First-principles data

Hf2NbV5S12 (space group P1); MACE-MPA-0 (machine-learned potential); wavenumber of the lowest-lying optical phonon at the Brillouin zone centre (negative if imaginary) 48.75 cm^-1